DFT-HSE06 predicts that Cr incorporated on the Ga sublattice in beta-Ga2O3 (S = 3/2 center of charge 0 and roughly Cs symmetry, on the Ga site coordinated by 6 O at 2.00 Å on average) has a net spin on all the Cr atoms of 2.86 electrons, a net spin on all the Ga atoms of 0.03 electrons and a net spin on all the O atoms of 0.11 electrons. r2SCAN on HSE06 geometries gives Cr incorporated on the Ga sublattice in InGaZnO4 (P2/m, No. 10) (row-ordered Ga/Zn, charge state +1, S = 1, approximately Cs symmetry) a net spin on all the Cr atoms of 1.90 electrons, a net spin on all the Ga atoms of 0.01 electrons, a net spin on all the In atoms of 0.01 electrons, a net spin on all the O atoms of 0.08 electrons and a net spin on all the Zn atoms of 0.00 electrons. r2SCAN on HSE06 geometries predicts that Cr on Hf's site in monoclinic HfO2 (P21/c) (charge +2, spin 1, about C1 symmetry) (remark: a lower, rearranged state exists) has a net spin on all the Cr atoms of 1.12 electrons, a net spin on all the Hf atoms of -0.01 electrons and a net spin on all the O atoms of 0.89 electrons. DFT-HSE06 gives Cr on Si's site in alpha-quartz SiO2 (P3221) (charge 0, spin 1, about C2 symmetry) a net spin on all the Cr atoms of 1.81 electrons, a net spin on all the O atoms of 0.17 electrons and a net spin on all the Si atoms of 0.02 electrons. PBEsol on HSE06 geometries predicts that interstitial Cr in diamond cubic Si (Fd-3m) (charge +1, spin 5/2, about Td symmetry) has a net spin on all the Cr atoms of 3.28 electrons and a net spin on all the Si atoms of 1.72 electrons. PBEsol on HSE06 geometries gives Cr incorporated on the Ga sublattice in wurtzite GaN (P63mc, No. 186) (q = +1, S = 1, approx. C3v) a net spin on all the Cr atoms of 1.85 electrons, a net spin on all the Ga atoms of 0.11 electrons and a net spin on all the N atoms of 0.04 electrons.